Calculated properties

When MgGeN2 [P-6m2] is calculated with LDA (remark: doubtful), the DOS within ~0.2 eV of EF is 0.091 states/eV per atom.
When AuAg3Cl4 [I4/mmm] is calculated with GFN1-xTB (tight binding) (remark: doubtful: it relaxed to a cell whose proportions differ from the given one's by over 8%), the minimum optical phonon frequency ω_min at the Γ point (imaginary modes negative) is 18.78 1/cm.